According to r²SCAN, hexagonal GdCr3Ge2 (P6/mmm) has an energy of formation of -0.24 eV per atom.

According to rev-vdW-DF2, tetragonal BiOI (P4/nmm) has a net moment of 0.00 μB per atom.